DFT results

GeC, nanosheet by LDA → electron affinity χ 3.0 eV
ordered InSe0.75S0.25 (space group Cm), nanosheet, 1 layer by HSE06@PBE (remark: doubtful) → electron affinity χ 4.1 eV